First-principles data

| crystal | space group | system | method | remark | result |
|---|---|---|---|---|---|
| Au6Sr2Ge | Fm-3m, no. 225 | same cell size and shape as Sr2Au6Sn | MS1 | - | calculated band gap Eg 0.00 eV |
| CaNaSbCl6 | P312, no. 149 | - | B3PW91 | - | calculated band gap Eg 4.66 eV |
| Sc2GeO4 | Fd-3m | at 8 GPa | BEEF-vdW | - | volume per atom 12.8 Å^3/atom |
| PbCs3Sb3 | Cm, no. 8 | - | DFT (PBEsol) | - | mean density of states in a window of roughly ±0.2 eV centred on EF 0.131 states/eV per atom |
| NiPt2Rh3 | P3m1, no. 156 | - | DFT (PBEsol) | not the ground state | mean density of states in a window of roughly ±0.2 eV centred on EF 1.868 states/eV per atom; spin polarization near the Fermi level -4.61 %; highest spin moment of any atom 0.727 μB |
| PdYMg | P-62m, no. 189 | - | PET-OMat-S (machine-learned potential) | - | volume per atom 21.9 Å^3/atom |
| ordered NbReS3.5Te0.5 | Pm, no. 6 | - | r2SCAN+rVV10 | - | hole eff. mass (directional harmonic avg.) 1.045 m_0 |
| HfSc2MgO6 | R-3, no. 148 | - | r2SCAN meta-GGA | - | volumetric mass density 5.369 g cm⁻³; average distance from each atom to its closest neighbor 2.066 Å; unit-cell parameter a 5.395 Å; cell length c 14.31 Å; mean distance between the scandium site and the 3 closest atoms 2.058 Å |